Crystal; System; Method; Remark; lg θeq for molecular adsorption at 250 °C, with no reactions considered
a-SiO2 (4.1 OH/nm²); "Mo(CO)6 adsorbed on a full inhibitor layer of bis(dimethylamino)dimethylsilane (bound by SiMe2(NMe2)2 + H* → SiC4H12N* + C2H7N; 2.1 per nm²), 1.45 nm² cell, gas at 10 Pa"; transition-state theory on optB88-vdW//r2SCAN+rVV10; "not checked against measurements; one patch of a glass that a learned potential made; the slab has a lower form; with estimated vibrations"; -6.0